Computed values

Compound	Case	Method	Remark	Lattice thermal conductivity κ_L at 300 K in the mass-only approximation for defect scattering [W/(m·K)]
zinc-blende SiC	substitutional Be on the Si site, charge state -1, 1 unpaired electron, free-carrier scattering neglected, defect concentration 1 × 10²⁰ cm⁻³	r2SCAN + T-matrix and Boltzmann transport	this method missed its lab check on dopants that give free carriers; leaves out scattering by the defect's spin or reorientation; may not be converged in the phonon mesh	419